- amorphous InGaZnO4 (cooled at 270 K/ps), O atom (bonded to 1 In, 1 Ga and 1 Zn; 3.36 Å from the defect) at interstitial H (charge -1; as a hydroxyl; nearest metals Zn at 2.1 Å, Ga at 2.3 Å, Ga at 2.5 Å, In at 2.9 Å and In at 3.2 Å): LAK on r2SCAN geometries (remark: such values missed their lab check; a learned potential made the glass; metals trap two of the electrons, and in HSE06 such forms are almost never as stable as charge +1; includes a lasting rearrangement of the glass) ¹⁷O NMR quadrupolar coupling parameter C_Q 3.67 MHz